DFT results

Pca2₁ ZrO<sub>2</sub> (biaxial strain -3% in the (011) film plane, domain-wall-free polarization switching through the t-phase) was studied in DFT-r2SCAN (remark: the same calculation in r2SCAN+rVV10 missed its lab check; real films switch at far lower fields), where its forward-switching intrinsic E<sub>c</sub>, from the steepest gradient of the energy–polarization path equals 9.1 MV/cm and its intrinsic coercive field from the maximum slope of the switching path, backward equals 8.9 MV/cm. aqueous [Au(NO3)2(H2O)2]⁺ (square planar, singlet, ligand bound by 2 O; ligand, in any protonation state: nitrate) was studied in ωB97M-V/SMD//B3LYP-D4 with no outer waters, where its E(HOMO) equals -11.366 eV, its LUMO eigenvalue (state may have diffuse character) equals -2.603 eV, its solvation free energy (continuum model) equals -409.5 kJ/mol and its dipole moment relative to the centre of mass equals 17.42 D. Within RPBE//rev-vdW-DF2, the reaction Al(CH3)3* → Al(CH3)2* + CH3* on Al-terminated γ-TiAl(110) precovered with 8.8 Cl per nm² (1.37 nm² cell) (remark: the layer has a lower arrangement that the search missed; the surface itself rearranges; counts from the reactant's rearranged layer; the search may have missed a lower arrangement of the layer; may include a further rebuilding of the surface; the layer is metastable; it binds differently on the clean surface) is found to have an E<sub>TS</sub>(covered) − E<sub>TS</sub>(clean), both relative to the gas phase of 0.91 eV. ZrF<sub>4</sub>* + AlH<sub>2</sub>* → AlH<sub>2</sub>F* + ZrF<sub>3</sub>* on the Al-terminated D023 ZrAl<sub>3</sub>(110) surface was studied in harmonic transition-state theory on RPBE//rev-vdW-DF2, where its log10(k<sub>f</sub>/s⁻¹) at 200 °C, per site at unit coverages equals 6.3, its log10(k<sub>f</sub>/s⁻¹) at 300 °C, per site at unit coverages equals 7.5, its log10(k<sub>f</sub>/s⁻¹) at 400 °C, per site at unit coverages equals 8.4 and its log₁₀(k_−1/s⁻¹), reverse step, per site with θ = 1 for each reacting adsorbate, T = 300 °C equals 9.7.